formula & space group & method & DOS near EF (about ±0.2 eV) [states/eV per atom] & ⟨vF⟩ [10⁵ m/s] \\
\hline
RuSi (ruthenium monosilicide) & C2/m & DFT (LDA) & 0.971 & 2.996 \\